First-principles data

[r2SCAN] Al1 As3 B2 In1 P1 in #8: hole mass (harmonic mean over directions) = 0.238 m_e, highest zone-centre vibration of the computed cell = 627.2 cm⁻¹
[r2SCAN] Al1 In1 O6 Sn1 Sr1 in #146: volume = 12 Å³/atom